With HSE06 + transition-state theory with r2SCAN prefactors, we obtain for O vacancy in amorphous In–Ga–Zn–O with a cation ratio In:Ga:Zn of 3:2:1 (174-atom sample no. 2) (remark: a learned potential made the glass; not checked against measurements; the highest saddle's energy is only estimated; corrected for the glass's own relaxation) a log10 of the effective defect diffusivity in cm²/s at 100 °C, Fermi level at the conduction band minimum, including trapping at charge 0 of -20.7, a log10 of the effective defect diffusivity in cm²/s at 200 °C, Fermi level at the conduction band minimum, including trapping at charge 0 of -16.3, a log10 of the effective defect diffusivity in cm²/s at 300 °C, Fermi level at the conduction band minimum, including trapping at charge 0 of -13.5 and a log10 of the effective defect diffusivity in cm²/s at 400 °C, Fermi level at the conduction band minimum, including trapping at charge 0 of -11.6.